Simulation summary

AsGa, point defect Pd_Ga, 0 charge state, S = 3/2, nearly tetrahedral (Td) symmetry by PBEsol on HSE06 geometries (remark: the ground state is unsure) => net spin on all the As atoms 1.75 electrons, net spin on all the Ga atoms 0.51 electrons, net spin on all the Pd atoms 0.74 electrons